Relaxed structures from a DFT study of these cases:
- an O vacancy with added 2 H near the interface of amorphous HfO2 on amorphous SiO2
- an O vacancy near the interface of amorphous HfO2 on amorphous SiO2

They can include metastable forms and reference structures, such as a clean host or a free molecule. Learned potentials proposed many of the starting structures, and made any amorphous part.

A periodic cell (Hf40O149Si35, charge -1, net moment 1 μB), relaxed in r2SCAN:
224
Lattice="11 0 0 0 11 0 0 0 24.3671" pbc="T T T"
O 7.036 3.669 0.075
Si 8.012 2.366 0.184
Hf 8.017 7.357 0.209
Hf 3.322 10.77 0.232
O 1.178 3.285 0.585
O 0.817 8.732 0.637
O 7.045 1.246 0.912
Hf 4.314 7.593 0.914
O 9.31 2.794 1.096
Hf 10.562 4.625 1.188
O 6.222 8.05 1.22
O 1.639 0.28 1.298
O 8.687 5.833 1.544
O 9.029 8.7 1.455
Hf 7.282 10.099 1.514
Hf 10.826 10.412 1.455
O 3.515 9.32 1.847
O 3.996 0.91 1.871
O 9.005 0.145 2.029
Hf 2.236 2.121 2.085
O 0.622 5.878 2.314
O 4.144 3.387 2.525
O 3.419 6.721 2.486
Hf 5.649 1.969 2.716
O 0.141 1.367 2.946
O 5.856 10.813 2.94
O 7.373 3.014 3.002
O 0.18 9.13 3.061
Hf 9.226 1.889 3.159
O 9.805 4.12 3.254
Hf 7.876 4.984 3.295
Hf 1.592 7.612 3.262
O 7.528 9.119 3.337
O 1.485 3.459 3.41
Hf 9.322 8.267 3.501
Hf 3.738 10.472 3.502
O 5.964 5.506 3.62
Hf 4.013 5.098 3.69
O 2.541 1.015 3.924
O 8.178 0.581 4.409
Hf 0.366 4.977 4.378
O 8.347 6.654 4.418
O 2.764 8.775 4.434
O 10.913 7.089 4.475
O 5.339 1.701 4.635
O 2.186 5.977 4.607
Hf 6.679 10.077 4.893
Hf 1.109 1.966 5.009
O 9.98 2.339 5.207
O 4.692 10.182 5.22
O 3.882 3.868 5.309
O 9.255 9.067 5.387
O 7.616 4.424 5.495
O 6.142 8.154 5.484
O 4.481 6.274 5.596
O 0.263 0.165 5.709
O 1.284 3.859 5.822
Hf 6.553 6.215 5.863
Hf 9.187 0.332 6.138
O 10.162 5.278 6.082
Hf 4.104 8.377 6.129
Hf 4.45 2.198 6.367
Hf 9.827 7.277 6.354
O 2.417 1.619 6.625
Hf 9.057 3.611 6.646
Hf 2.784 5.144 6.587
O 7.291 10.631 6.743
O 0.515 8.08 7.123
O 8.359 1.824 7.201
O 8.043 6.818 7.175
O 2.787 9.743 7.298
Hf 0.844 10.112 7.264
O 4.877 0.56 7.549
O 3.175 7.018 7.471
O 5.926 2.882 7.6
O 9.81 10.307 7.813
O 3.44 3.662 7.928
O 5.068 8.781 7.871
O 0.005 3.031 7.999
O 1.277 5.48 7.951
O 5.864 5.773 8.073
Hf 6.739 0.948 8.292
Hf 1.831 2.226 8.518
O 8.803 4.283 8.556
O 0.893 0.451 8.755
Hf 1.627 7.379 8.774
O 9.952 6.602 9.016
Hf 4.013 10.32 8.967
Hf 5.135 4.018 9.239
Hf 10.856 4.639 9.206
Hf 7.892 6.14 9.181
Hf 4.873 7.359 9.265
O 3.343 1.26 9.524
O 3.132 8.482 9.615
O 8.447 1.132 9.661
O 6.863 7.728 9.71
O 0.405 8.907 9.654
O 6.018 10.472 9.684
Hf 10.042 10.761 9.8
O 3.787 5.753 9.896
O 5.989 2.216 10.047
O 6.855 4.646 10.216
O 1.425 3.494 10.26
O 1.037 6.129 10.384
Hf 8.02 2.953 10.539
O 9.024 9.203 10.667
O 9.901 3.686 10.881
Hf 10.411 7.634 10.906
O 4.021 3.622 11.029
O 10.83 0.869 11.201
O 5.026 8.21 11.238
Hf 6.992 9.28 11.182
O 8.753 6.408 11.276
O 3.838 10.538 11.315
Hf 4.251 1.636 11.374
Hf 2.606 5.058 11.417
Hf 0.314 2.599 11.882
O 7.602 10.894 12.133
Si 4.214 9.241 12.195
O 0.81 7.566 12.34
O 2.424 1.911 12.354
O 7.894 2.482 12.406
Si 8.089 7.104 12.708
O 5.536 1.444 12.849
O 3.497 5.948 12.947
Si 7.13 1.167 12.991
O 1.011 4.385 12.987
O 5.541 9.617 13.14
O 3.083 8.723 13.216
O 9.553 7.794 13.262
O 0.374 1.965 13.803
O 7.814 5.894 13.808
Si 0.093 7.549 13.77
Si 1.899 1.483 13.855
O 2.029 10.914 14.036
O 5.532 7.265 14.242
Si 4.377 6.095 14.279
O 9.643 4.163 14.38
Si 0.223 4.605 14.431
Si 2.206 9.388 14.415
O 7.575 0.938 14.536
O 5.018 4.625 14.548
O 0.26 6.214 14.642
Si 5.878 8.833 14.575
O 0.755 8.734 14.651
O 2.857 2.203 14.92
Si 8.37 4.966 15.005
O 7.403 9.307 15.026
Si 7.804 10.796 15.631
O 7.22 4.001 15.667
O 3.58 6.46 15.672
O 0.755 3.986 15.839
O 3.065 9.281 15.77
Si 5.616 3.992 15.918
O 5.032 2.514 16.265
O 8.897 5.858 16.276
O 9.303 10.896 16.26
Si 3.482 2.073 16.399
O 0.386 1.481 16.822
O 6.795 0.104 16.855
O 3.256 0.597 16.985
Si 0.959 3.003 17.105
Si 4.312 6.344 17.121
O 5.024 4.876 17.167
Si 3.297 10.015 17.179
O 5.601 7.311 17.326
Si 10.104 0.675 17.437
O 2.562 2.994 17.369
O 4.744 9.717 17.78
Si 8.961 5.808 17.887
Si 6.176 10.336 18.109
O 9.202 1.79 18.214
O 2.289 9.325 18.239
O 3.258 6.775 18.269
O 8.774 4.31 18.446
O 0.226 3.462 18.484
O 10.306 6.5 18.454
O 7.772 6.591 18.584
Si 6.52 7.542 18.643
O 7.065 9.064 18.569
O 10.517 10.623 18.603
Si 9.71 3.131 18.983
Si 2.618 8.006 19.137
O 6.057 0.352 19.34
O 1.277 7.471 19.785
Si 10.71 7.188 19.862
O 5.793 7.181 20.039
O 9.947 8.595 20.147
Si 9.962 10.208 20.075
O 8.479 10.786 20.327
O 3.591 8.465 20.359
Si 7.058 0.496 20.588
O 9.612 2.987 20.606
O 7.201 2.076 20.814
O 10.438 6.176 21.107
Si 4.687 7.57 21.152
O 10.9 10.873 21.221
Si 8.337 2.889 21.616
O 3.913 6.26 21.705
O 6.364 10.836 21.873
O 7.747 4.342 21.994
O 5.433 8.42 22.326
O 0.946 1.867 22.629
Si 0.398 0.322 22.688
O 5.168 4.215 22.701
Si 10.599 6.595 22.676
O 0.959 7.54 22.662
O 2.551 4.111 22.773
Si 3.839 5.133 22.887
O 8.581 2.093 23.028
Si 6.155 9.72 22.994
O 1.709 10.287 23.001
O 9.342 7.455 23.143
Si 6.658 4.626 23.176
Si 1.933 2.81 23.533
O 6.745 6.145 23.629
Si 1.567 8.682 23.599
O 10.714 5.354 23.725
O 7.505 9.368 23.819
O 10.423 0.016 23.909
O 3.17 8.6 23.855
O 3.075 1.817 24.116
O 5.247 10.353 24.183
O 3.879 5.912 24.291

A periodic cell (H2Hf40O149Si35), relaxed in r2SCAN:
226
Lattice="11 0 0 0 11 0 0 0 24.3671" pbc="T T T"
O 7.036 3.637 0.099
Si 8.031 2.349 0.183
Hf 8 7.354 0.182
Hf 3.291 10.74 0.25
O 1.145 3.287 0.593
O 0.813 8.636 0.577
O 7.08 1.216 0.927
Hf 4.314 7.564 0.92
O 9.323 2.79 1.101
Hf 10.559 4.643 1.171
O 6.217 8.054 1.238
O 1.568 0.236 1.334
Hf 10.8 10.266 1.337
O 8.676 5.806 1.497
O 9.037 8.673 1.46
Hf 7.312 10.092 1.529
O 3.969 0.88 1.882
O 3.481 9.289 1.855
O 9.081 0.13 2.027
Hf 2.209 2.111 2.083
O 0.59 5.904 2.337
O 4.177 3.352 2.499
O 3.405 6.7 2.501
Hf 5.66 1.943 2.698
O 5.847 10.794 2.93
O 0.205 1.555 3.021
O 7.384 2.986 2.995
O 0.188 9.09 3.038
Hf 9.254 1.894 3.138
Hf 7.853 4.965 3.217
O 9.802 4.136 3.257
Hf 1.599 7.598 3.275
O 1.621 3.562 3.416
O 7.564 9.148 3.358
Hf 9.334 8.253 3.534
Hf 3.717 10.466 3.498
O 5.931 5.462 3.595
Hf 3.961 5.035 3.657
O 2.558 1.029 3.946
O 8.191 0.582 4.398
Hf 0.347 4.997 4.385
O 8.296 6.63 4.352
O 10.905 7.088 4.534
O 2.753 8.778 4.457
O 5.377 1.686 4.636
O 2.176 5.987 4.639
Hf 6.666 10.111 4.88
Hf 1.107 2.005 4.984
O 9.954 2.361 5.231
O 4.676 10.203 5.223
O 3.885 3.852 5.324
O 6.125 8.179 5.435
O 9.265 9.034 5.425
O 7.579 4.41 5.471
O 4.482 6.277 5.582
O 0.249 0.193 5.66
Hf 6.548 6.228 5.745
O 1.268 3.868 5.836
Hf 9.181 0.359 6.129
O 10.131 5.281 6.11
Hf 4.11 8.381 6.098
Hf 4.452 2.164 6.346
Hf 9.837 7.282 6.437
O 2.408 1.585 6.63
Hf 9.002 3.627 6.612
Hf 2.788 5.145 6.571
O 7.296 10.639 6.743
O 7.983 6.82 7.147
O 0.548 8.141 7.134
O 8.353 1.83 7.228
Hf 0.881 10.173 7.203
O 2.803 9.739 7.296
O 3.208 7.007 7.491
O 4.888 0.543 7.569
O 5.915 2.859 7.603
O 9.849 10.319 7.787
O 3.425 3.648 7.93
O 1.27 5.504 7.934
O 5.084 8.781 7.858
O 0.011 3.021 8.02
O 5.831 5.746 8.089
Hf 6.75 0.95 8.293
Hf 1.842 2.252 8.5
O 8.781 4.289 8.562
O 0.919 0.444 8.783
Hf 1.614 7.391 8.755
O 9.925 6.649 8.911
Hf 4.002 10.3 8.95
Hf 7.858 6.135 9.141
Hf 5.109 3.987 9.246
Hf 10.834 4.644 9.178
Hf 4.816 7.287 9.158
O 3.346 1.258 9.524
O 3.144 8.464 9.6
O 8.422 1.097 9.685
O 0.391 8.914 9.707
O 6.752 7.687 9.807
O 6.017 10.418 9.753
Hf 10.113 10.739 9.758
O 3.741 5.713 9.89
O 5.975 2.194 10.052
O 6.837 4.628 10.203
O 1.418 3.486 10.261
O 0.976 6.125 10.356
Hf 8.02 2.959 10.518
O 9.009 9.248 10.685
O 9.9 3.665 10.864
Hf 10.431 7.603 10.925
O 4.003 3.601 11.067
Hf 7.032 9.261 11.14
O 8.752 6.372 11.189
O 10.625 0.842 11.309
O 3.793 10.47 11.253
Hf 4.216 1.619 11.355
Hf 2.572 5.058 11.438
O 4.776 7.943 11.382
Hf 0.314 2.582 11.873
H 5.224 7.377 12.055
H 8.775 0.123 12.171
O 2.389 1.84 12.348
O 0.88 7.531 12.317
Si 4.193 9.285 12.251
O 7.819 10.963 12.277
O 7.859 2.538 12.415
Si 8.086 7.062 12.642
O 5.543 1.346 12.806
O 5.692 9.608 12.868
O 0.98 4.376 12.96
O 3.474 5.941 12.95
Si 7.112 1.282 13.098
O 9.596 7.757 13.106
O 3.111 8.831 13.335
Si 0.117 7.53 13.728
O 0.362 2.009 13.806
O 7.848 5.905 13.784
Si 1.882 1.502 13.891
O 5.526 7.327 14.006
O 1.962 10.947 14.149
Si 4.412 6.157 14.257
O 9.629 4.162 14.405
Si 0.21 4.59 14.432
O 5.032 4.677 14.542
Si 2.153 9.422 14.521
O 7.543 1.043 14.618
O 0.245 6.206 14.612
O 0.691 8.75 14.597
Si 5.785 8.978 14.648
O 2.878 2.241 14.902
O 7.466 9.374 14.869
Si 8.371 4.999 15.022
Si 7.819 10.787 15.617
O 7.211 4.053 15.678
O 3.66 6.571 15.653
O 0.771 3.998 15.833
Si 5.604 4.045 15.926
O 2.836 9.254 15.947
O 5.049 2.551 16.243
O 9.335 10.937 16.197
O 8.887 5.913 16.275
Si 3.506 2.096 16.39
O 0.41 1.496 16.806
O 6.845 0.031 16.877
O 3.311 0.618 16.971
Si 0.977 3.015 17.108
Si 4.345 6.418 17.122
O 4.976 4.91 17.165
Si 3.279 10.05 17.264
Si 10.116 0.69 17.402
O 2.579 3.009 17.359
O 5.688 7.294 17.356
O 4.735 9.697 17.816
Si 8.991 5.83 17.887
Si 6.176 10.308 18.128
O 9.219 1.8 18.193
O 3.288 6.897 18.246
O 8.798 4.318 18.405
O 10.361 6.497 18.423
O 2.308 9.455 18.419
O 0.243 3.467 18.486
O 10.509 10.614 18.55
O 7.845 6.614 18.656
Si 6.558 7.523 18.703
O 7.055 9.059 18.667
Si 9.719 3.139 18.967
Si 2.64 8.065 19.195
O 6.076 0.37 19.325
Si 10.735 7.187 19.839
O 1.305 7.461 19.798
Si 9.982 10.207 20.031
O 5.8 7.122 20.074
O 9.966 8.594 20.113
O 8.516 10.811 20.326
O 3.614 8.45 20.441
Si 7.075 0.486 20.575
O 9.601 2.997 20.592
O 7.196 2.063 20.841
O 10.42 6.173 21.077
Si 4.71 7.529 21.194
O 10.96 10.858 21.157
Si 8.341 2.883 21.615
O 3.926 6.227 21.747
O 6.385 10.788 21.845
O 7.746 4.329 22.019
O 5.47 8.37 22.372
Si 0.411 0.287 22.639
O 0.938 1.839 22.637
Si 10.591 6.588 22.642
O 0.962 7.519 22.6
O 5.162 4.17 22.738
O 2.545 4.083 22.794
Si 3.838 5.095 22.917
O 8.605 2.088 23.033
Si 6.147 9.715 22.994
O 1.724 10.259 22.997
O 9.337 7.449 23.131
Si 6.652 4.593 23.197
Si 1.904 2.793 23.547
Si 1.59 8.635 23.547
O 10.72 5.36 23.71
O 6.728 6.114 23.66
O 10.407 10.936 23.828
O 3.18 8.559 23.853
O 7.492 9.382 23.851
O 5.201 10.372 24.14
O 3.021 1.801 24.182
O 3.876 5.869 24.328

A periodic cell (H2Hf40O149Si35), relaxed in r2SCAN:
226
Lattice="11 0 0 0 11 0 0 0 24.3671" pbc="T T T"
O 7.048 3.658 0.094
Si 8.022 2.356 0.189
Hf 8.027 7.361 0.164
Hf 3.337 10.757 0.219
O 1.183 3.278 0.572
O 0.853 8.703 0.631
O 7.055 1.242 0.934
Hf 4.339 7.577 0.884
O 9.323 2.788 1.097
Hf 10.585 4.614 1.163
O 6.241 8.055 1.196
O 1.648 0.26 1.307
O 9.052 8.705 1.413
Hf 10.836 10.382 1.402
O 8.701 5.848 1.528
Hf 7.288 10.097 1.481
O 3.521 9.3 1.838
O 4.005 0.899 1.864
O 9.034 0.134 2.01
Hf 2.248 2.114 2.061
O 0.635 5.876 2.295
O 4.169 3.376 2.511
O 3.437 6.707 2.47
Hf 5.663 1.954 2.7
O 5.854 10.795 2.926
O 0.167 1.413 2.951
O 7.383 3.011 2.994
O 0.186 9.124 3.034
Hf 9.235 1.879 3.128
O 9.812 4.122 3.241
Hf 7.891 4.976 3.238
Hf 1.605 7.612 3.209
O 7.537 9.109 3.299
O 1.527 3.481 3.394
Hf 9.327 8.258 3.432
Hf 3.737 10.463 3.479
O 5.971 5.493 3.631
Hf 4.002 5.08 3.666
O 2.562 1.021 3.923
Hf 0.373 4.981 4.348
O 8.168 0.574 4.38
O 8.348 6.647 4.382
O 10.916 7.09 4.437
O 2.753 8.763 4.424
O 5.351 1.68 4.626
O 2.186 5.973 4.594
Hf 6.679 10.066 4.849
Hf 1.102 1.965 4.968
O 9.967 2.323 5.194
O 4.688 10.166 5.203
O 3.871 3.848 5.304
O 9.249 9.07 5.333
O 6.134 8.141 5.433
O 7.618 4.411 5.473
O 0.246 0.157 5.65
O 4.469 6.26 5.566
O 1.264 3.847 5.813
Hf 6.536 6.198 5.76
Hf 9.172 0.335 6.102
O 10.155 5.28 6.053
Hf 4.103 8.357 6.088
Hf 4.422 2.155 6.329
Hf 9.81 7.289 6.258
O 2.386 1.581 6.622
Hf 9.055 3.604 6.598
Hf 2.766 5.119 6.563
O 7.289 10.607 6.717
O 8.037 6.809 7.123
O 0.457 8.074 7.139
O 8.326 1.822 7.17
Hf 0.841 10.113 7.191
O 2.768 9.671 7.295
O 4.861 0.515 7.536
O 3.199 6.977 7.473
O 5.886 2.837 7.576
O 5.082 8.751 7.837
O 9.822 10.3 7.78
O 3.399 3.64 7.922
O 1.231 5.508 7.925
O 0.001 3.011 8.016
O 5.852 5.749 8.018
Hf 6.726 0.914 8.246
Hf 1.815 2.2 8.514
O 8.801 4.263 8.523
O 0.906 0.397 8.729
Hf 1.637 7.384 8.747
Hf 3.994 10.288 8.946
Hf 7.81 6.095 9.047
Hf 5.103 3.956 9.224
Hf 10.852 4.639 9.195
O 9.841 6.559 9.187
Hf 4.856 7.294 9.181
O 3.339 1.24 9.515
O 8.424 1.071 9.608
O 3.172 8.445 9.604
O 0.414 8.885 9.695
O 5.991 10.387 9.71
Hf 10.057 10.746 9.761
O 3.794 5.7 9.876
O 6.793 7.604 9.852
O 5.985 2.172 10.019
O 6.848 4.605 10.153
O 1.386 3.501 10.268
O 1.049 6.151 10.365
Hf 8 2.898 10.471
O 9.028 9.177 10.666
O 9.84 3.789 10.923
Hf 10.437 7.651 10.928
O 4.008 3.581 11.016
O 10.778 0.953 11.113
Hf 7.041 9.358 11.22
O 3.773 10.46 11.256
Hf 4.205 1.603 11.378
Hf 2.598 5.042 11.416
O 4.785 7.944 11.392
O 8.764 6.247 11.554
H 9.078 5.338 11.75
Hf 0.272 2.634 11.906
H 5.222 7.387 12.081
O 7.695 10.959 12.108
Si 4.155 9.267 12.257
O 2.394 1.916 12.357
O 7.863 2.531 12.357
O 0.801 7.541 12.367
O 5.539 1.413 12.796
Si 8.058 7.229 12.912
O 5.611 9.612 12.932
Si 7.143 1.203 12.98
O 0.963 4.414 12.993
O 3.469 5.905 12.952
O 9.557 7.889 13.304
O 3.065 8.788 13.325
O 0.348 1.958 13.793
Si 0.093 7.602 13.806
Si 1.891 1.527 13.886
O 7.787 6.054 14.017
O 5.479 7.333 13.987
O 2.09 10.976 14.119
O 9.602 4.256 14.347
Si 4.396 6.145 14.264
O 7.584 0.998 14.516
Si 0.196 4.66 14.451
Si 2.178 9.45 14.528
O 5.049 4.684 14.564
O 0.695 8.836 14.628
O 0.263 6.267 14.674
Si 5.723 8.989 14.666
O 2.838 2.297 14.921
O 7.414 9.35 14.877
Si 8.369 5.017 15.112
Si 7.803 10.788 15.565
O 7.215 4.051 15.741
O 3.649 6.564 15.663
O 0.701 3.999 15.841
Si 5.6 4.052 15.956
O 2.835 9.265 15.963
O 9.3 10.918 16.21
O 5.022 2.568 16.27
Si 3.475 2.125 16.401
O 8.976 5.834 16.374
O 6.798 0.083 16.8
O 0.373 1.495 16.809
O 3.284 0.641 16.968
Si 0.935 3.016 17.11
Si 4.348 6.436 17.13
O 4.97 4.925 17.189
O 5.7 7.306 17.343
Si 3.274 10.075 17.271
Si 10.078 0.687 17.405
O 2.535 3.027 17.369
O 4.733 9.728 17.822
Si 9.016 5.815 17.983
Si 6.181 10.353 18.072
O 9.178 1.808 18.186
O 3.301 6.935 18.257
O 2.308 9.485 18.433
O 0.203 3.465 18.49
O 10.399 6.475 18.483
O 8.761 4.333 18.559
O 7.083 9.108 18.586
O 10.483 10.631 18.57
O 7.873 6.673 18.663
Si 6.581 7.575 18.674
Si 9.697 3.115 19.003
Si 2.657 8.101 19.21
O 6.103 0.407 19.279
O 1.333 7.496 19.837
Si 10.77 7.198 19.877
O 5.833 7.204 20.059
O 9.979 8.596 20.137
Si 9.972 10.209 20.052
O 8.5 10.793 20.357
O 3.634 8.49 20.452
Si 7.059 0.482 20.562
O 9.621 2.915 20.623
O 7.183 2.054 20.86
O 10.472 6.171 21.106
Si 4.729 7.553 21.181
O 10.942 10.864 21.183
Si 8.346 2.85 21.63
O 3.954 6.228 21.696
O 6.322 10.766 21.801
O 7.782 4.313 22.015
O 5.467 8.355 22.401
O 0.967 1.853 22.616
Si 0.423 0.307 22.651
O 5.189 4.181 22.711
Si 10.624 6.588 22.666
O 0.993 7.518 22.663
O 2.569 4.096 22.766
Si 3.864 5.108 22.877
O 8.59 2.058 23.048
Si 6.164 9.708 22.978
O 1.733 10.275 22.996
O 9.373 7.46 23.128
Si 6.678 4.599 23.178
Si 1.944 2.8 23.518
O 6.766 6.12 23.629
Si 1.597 8.668 23.584
O 10.725 5.346 23.717
O 3.199 8.596 23.845
O 7.528 9.387 23.802
O 10.445 10.989 23.871
O 3.074 1.811 24.135
O 5.269 10.365 24.174
O 3.899 5.892 24.283

A periodic cell (H2Hf40O149Si35), relaxed in r2SCAN:
226
Lattice="11 0 0 0 11 0 0 0 24.3671" pbc="T T T"
O 7.038 3.666 0.094
Si 8.011 2.364 0.193
Hf 8.019 7.372 0.16
Hf 3.325 10.763 0.236
O 1.169 3.291 0.581
O 0.835 8.704 0.622
O 7.049 1.25 0.944
Hf 4.329 7.583 0.897
O 9.312 2.802 1.101
Hf 10.575 4.628 1.174
O 6.233 8.059 1.201
O 1.63 0.262 1.321
O 9.045 8.713 1.417
Hf 10.822 10.371 1.39
O 8.688 5.857 1.527
Hf 7.282 10.105 1.488
O 3.992 0.905 1.878
O 3.506 9.306 1.856
O 9.034 0.142 2.015
Hf 2.233 2.123 2.068
O 0.614 5.901 2.311
O 4.166 3.384 2.516
O 3.426 6.715 2.482
Hf 5.656 1.961 2.706
O 5.849 10.802 2.932
O 0.168 1.464 2.957
O 7.375 3.02 2.999
O 0.179 9.128 3.037
Hf 9.229 1.892 3.128
O 9.801 4.139 3.248
Hf 7.874 4.988 3.235
Hf 1.607 7.627 3.229
O 7.531 9.113 3.303
O 1.539 3.514 3.4
Hf 9.322 8.263 3.44
Hf 3.73 10.475 3.495
O 5.954 5.505 3.638
Hf 3.985 5.079 3.674
O 2.556 1.038 3.938
O 8.162 0.581 4.382
Hf 0.359 5.003 4.356
O 8.343 6.651 4.382
O 2.74 8.782 4.447
O 10.915 7.111 4.468
O 5.34 1.69 4.631
O 2.178 5.988 4.604
Hf 6.68 10.067 4.857
Hf 1.092 1.997 4.966
O 9.951 2.343 5.196
O 4.693 10.172 5.209
O 3.851 3.855 5.314
O 9.228 9.072 5.344
O 7.595 4.417 5.47
O 6.133 8.149 5.455
O 0.222 0.181 5.604
O 4.462 6.265 5.591
O 1.246 3.868 5.82
Hf 6.521 6.205 5.764
Hf 9.156 0.351 6.109
O 10.137 5.291 6.062
Hf 4.102 8.371 6.117
Hf 4.406 2.159 6.332
Hf 9.797 7.3 6.275
O 2.356 1.579 6.635
Hf 9.03 3.613 6.585
Hf 2.753 5.138 6.573
O 7.291 10.604 6.729
O 8.024 6.799 7.125
Hf 0.879 10.175 7.135
O 8.301 1.836 7.163
O 0.426 8.148 7.174
O 2.785 9.71 7.27
O 4.844 0.524 7.535
O 3.142 7.006 7.46
O 5.857 2.854 7.576
O 9.858 10.33 7.781
O 3.374 3.655 7.934
O 1.205 5.522 7.922
O 5.058 8.749 7.879
O 0.005 2.993 8.029
O 5.833 5.745 8.065
Hf 6.704 0.92 8.259
Hf 1.831 2.227 8.54
O 8.796 4.242 8.525
O 0.936 0.385 8.739
Hf 1.588 7.405 8.732
Hf 7.779 6.052 9.05
Hf 3.987 10.307 8.974
Hf 5.097 3.97 9.231
Hf 10.837 4.63 9.185
O 9.823 6.567 9.181
Hf 4.824 7.335 9.269
O 3.357 1.274 9.526
O 8.463 1.081 9.592
O 3.077 8.476 9.579
H 8.643 8.697 9.564
O 5.98 10.447 9.685
Hf 10.126 10.797 9.748
O 6.853 7.634 9.797
O 0.345 8.886 9.847
O 3.748 5.731 9.887
O 6.003 2.187 10.011
O 6.841 4.595 10.181
O 1.379 3.519 10.282
O 1.004 6.14 10.355
O 8.876 9.106 10.416
Hf 8.012 2.881 10.463
O 9.838 3.817 10.932
O 4.017 3.606 11.031
Hf 10.512 7.515 11.005
O 10.816 0.974 11.12
O 4.913 8.187 11.21
Hf 6.818 9.256 11.266
O 3.745 10.521 11.3
Hf 4.217 1.612 11.402
Hf 2.621 5.068 11.454
O 8.719 6.238 11.522
H 9.016 5.323 11.723
Hf 0.269 2.669 11.933
O 7.721 10.819 12.07
Si 4.166 9.248 12.217
O 7.974 2.405 12.325
O 2.401 1.961 12.368
O 0.917 7.348 12.414
O 5.614 1.385 12.746
Si 7.208 1.092 12.936
O 3.527 5.942 12.944
Si 8.065 7.249 12.895
O 0.963 4.421 13.043
O 5.577 9.627 12.994
O 9.655 7.881 13.136
O 3.077 8.745 13.285
O 0.352 1.938 13.8
Si 0.146 7.554 13.806
Si 1.899 1.519 13.881
O 7.88 6.086 14.021
O 5.559 7.348 14.12
O 2.127 10.964 14.065
Si 4.447 6.178 14.263
O 9.607 4.22 14.393
O 7.626 0.919 14.482
Si 0.193 4.647 14.501
O 5.069 4.695 14.548
Si 2.209 9.437 14.483
O 0.715 8.834 14.568
O 0.204 6.261 14.74
Si 5.728 8.979 14.721
O 2.833 2.285 14.93
O 7.445 9.294 14.908
Si 8.383 5.022 15.131
Si 7.832 10.743 15.57
O 7.217 4.062 15.734
O 3.647 6.553 15.655
O 0.718 3.99 15.88
Si 5.601 4.052 15.939
O 2.831 9.256 15.934
O 5.034 2.562 16.245
O 9.328 10.892 16.216
Si 3.492 2.11 16.4
O 8.966 5.836 16.402
O 6.832 0.069 16.804
O 0.393 1.475 16.826
O 3.31 0.621 16.952
Si 0.957 2.992 17.138
Si 4.342 6.421 17.123
O 4.96 4.908 17.178
Si 3.291 10.054 17.245
Si 10.093 0.667 17.413
O 2.559 3 17.388
O 5.698 7.281 17.361
O 4.743 9.71 17.819
Si 9.013 5.803 18.008
Si 6.194 10.333 18.064
O 9.195 1.79 18.194
O 3.295 6.917 18.254
O 2.315 9.468 18.403
O 0.226 3.436 18.52
O 10.394 6.472 18.498
O 8.78 4.313 18.57
O 7.09 9.086 18.587
O 10.488 10.611 18.582
O 7.862 6.641 18.7
Si 6.578 7.557 18.689
Si 9.713 3.094 19.017
Si 2.656 8.093 19.197
O 6.108 0.388 19.273
O 1.332 7.5 19.835
Si 10.77 7.196 19.888
O 5.829 7.204 20.079
Si 9.971 10.201 20.064
O 9.977 8.589 20.16
O 3.628 8.492 20.442
O 8.498 10.784 20.369
Si 7.056 0.474 20.56
O 9.624 2.897 20.637
O 7.18 2.047 20.855
O 10.475 6.168 21.117
Si 4.716 7.561 21.187
O 10.944 10.868 21.186
Si 8.34 2.841 21.631
O 3.937 6.241 21.71
O 6.312 10.772 21.804
O 7.777 4.307 22.011
O 5.448 8.366 22.41
O 0.963 1.862 22.624
Si 0.421 0.315 22.652
O 5.183 4.192 22.709
Si 10.625 6.597 22.673
O 0.996 7.524 22.66
O 2.564 4.105 22.78
Si 3.859 5.117 22.886
Si 6.149 9.718 22.984
O 1.732 10.285 23.002
O 8.575 2.055 23.055
O 9.376 7.473 23.134
Si 6.674 4.604 23.173
Si 1.933 2.811 23.53
O 6.771 6.127 23.617
Si 1.593 8.675 23.583
O 10.724 5.361 23.73
O 7.514 9.396 23.808
O 3.191 8.604 23.861
O 10.437 10.996 23.868
O 3.058 1.821 24.157
O 5.257 10.378 24.181
O 3.903 5.897 24.295
